GaAs(110), with one OH on each top Ga and one H on each top As, etch step *Ga + *OH + HF(g) + NH3(g) → *Ga-F + H2O(g) + NH3(g) (HF turning OH into H2O, with NH3 as the proton's relay), 1.35 nm² cell; r2SCAN+rVV10 (remark: the surface is metastable, as it has a lower form); Ga-F distance at the transition state (a bond that the reaction forms): 2.77 Å; N-H distance at the transition state (a bond that the reaction forms): 1.16 Å; O-H distance at the transition state (a bond that the reaction forms): 1.74 Å; F-H distance at the transition state (a bond that the reaction breaks): 1.29 Å; N-H distance at the transition state (a bond that the reaction breaks): 1.04 Å; O-Ga distance at the transition state (a bond that the reaction breaks): 1.84 Å